DFT results

formula & symmetry & functional & modulus of elasticity in shear [GPa] & E-modulus [GPa] & Poisson's ratio & calculated density [g cm⁻³] & bulk modulus of elasticity [GPa] & elastic anisotropy (universal index) \\
\hline
HoRu2SiC & Cmcm & DFT-r2SCAN & 83.5 & 220 & 0.32 & 9.14 & 197 & 0.33 \\
LaRhZn2 & Cmcm & DFT-r2SCAN & 20.2 & 55.6 & 0.38 & 7.89 & 71.2 & 8.2 \\
YCo3C & Pm-3m & DFT-r2SCAN & 74.2 & 192 & 0.30 & 7.46 & 156 & 0.63 \\
YPd2Pt3 & P6/mmm & DFT-r2SCAN & 72.1 & 191 & 0.33 & 13.7 & 186 & 0.15 \\